At the LDA level, BiIn₄Sb₃ in I4mm, no. 107 (remark: doubtful: it includes the strain energy of another functional's geometry) shows an energy of mixing from InBi and InSb in the P4/nmm structure of 1.804 meV/atom. According to MACE-MPA-0 (machine-learned potential), Bi₃In₄Sb in I4mm, no. 107 has an energy of mixing from InBi and InSb in the P4/nmm structure of 0.252 meV/atom.